{"formula": "ZrMoSi4", "sg": "P2", "case": "+1.6% biaxial strain in the (010) plane", "xc": "DFT (LDA)", "near-Fermi-level density of states (DOS, window half-width ≈ 0.4 eV) [states/eV per atom]": 0.287}
{"formula": "orthorhombic Co1 Mn1 Sc1", "sg": "Amm2", "case": "-2% (100) biaxial strain", "xc": "DFT-PBE", "near-Fermi-level density of states (DOS, window half-width ≈ 0.4 eV) [states/eV per atom]": 1.047, "near-EF spin polarization [%]": 0.28, "maximum local spin moment [μ_B]": 2.071, "strain energy [meV atom⁻¹]": 9.465, "⟨σ∥⟩ (tension positive) [GPa]": -5.602}